First-principles data

We ran DFT-r2SCAN on Be$_{2}$Hg$_{8}$Se$_{6}$Te$_{3}$S (C2) and found that its energy relative to the composition-weighted average of BeHg$_{4}$Se$_{3}$Te$_{2}$ and BeHg$_{4}$Se$_{3}$S$_{2}$ in their Imm2 forms is 8.763 meV/atom.